Simulation summary

crystal; system; functional; remark; result
CdTe (F-43m) with Cl on 3.12% of the Te sites (4.5×10²⁰ cm⁻³); periodic array of neutral dopants, at the undoped r2SCAN+rVV10 lattice, no spin-orbit coupling; r²SCAN; "not checked against measurements; the sampled k-points may miss some valleys"; E_F − E_CBM of the pure host at equal electron concentration with a homogeneous compensating background charge 1.006 eV
cubic SrTiO3 (Pm-3m) with Ce on 6.25% of the Sr sites (1.0×10²¹ cm⁻³); periodic array of neutral dopants, at the undoped r2SCAN lattice, no spin-orbit coupling; r²SCAN; "not checked against measurements; forms that distort the whole host were lower"; E_F − E_CBM of the pure host at equal electron concentration with a homogeneous compensating background charge 0.153 eV
Sb-doped In2O3 (Ia-3, 4.8×10²⁰ cm⁻³, 1.56% of In sites substituted); ordered array of neutral impurities, 6 nearest-neighbor O, pure host's r2SCAN lattice, spin-orbit coupling neglected; LAK on r2SCAN geometries; not checked against measurements; "E_F relative to the CB edge (undoped host, rigid bands, equal number of added electrons) 1.172 eV; Fermi-level DOS of the undoped crystal in the rigid-band approximation (RBA) at the same electron density n 1.6e+21 per eV per cm³"
substitutionally Hf-doped Zn2SnO4 (P4122) (6.25% of Zn sites, 1.5×10²¹ cm⁻³); neutral dopants periodically arranged on sites of symmetry 2 with 6-fold oxygen coordination, undoped lattice constants from r2SCAN, SOC omitted; TASK on r2SCAN geometries; "not checked against measurements; another form is close in energy, and other methods may prefer it"; Fermi energy E_F above the conduction-band minimum (CBM) 1.736 eV